compound & space group & system & method & remark & result \\
\hline
hexagonal palladium silicide Pd₂Si & P6̄2m & vacancy-mediated migration of rhenium, substituting for Pd, as a complex with a vacant Pd site & r²SCAN & - & Bader charge of Re in the lowest-energy configuration -0.18 e; magnetic moment of the rhenium atom in the minimum-energy configuration 0 Bohr magnetons; ΔV_rel (ground state) -1.0 Å^3; shortest Re–Si interatomic distance in the most stable configuration 2.46 Å; shortest Re–Pd interatomic distance in the most stable configuration 2.89 Å \\
cubic tantalum carbide TaC & Fm3̄m & tantalum-site rhenium (ReTa) & r²SCAN & - & Bader charge on Re 1.12 e; μ(Re) 0 Bohr magnetons; V_rel -1.7 Å^3; closest Re-C contact 2.18 Å \\
rhenium interstitial in amorphous W₂C & - & geometry-optimized from the largest cavities, site average & r²SCAN & a learned potential made the glass & net atomic charge of Re from Bader analysis, saddle point of the easiest hop 0.12 e; Bader volume of Re at the saddle point of the lowest-barrier hop 15.2 Å^3; local moment on the Re atom at the top of the lowest migration barrier 0 Bohr magnetons; nearest-neighbour distance of Re at the saddle point of the lowest-barrier hop 2.06 Å \\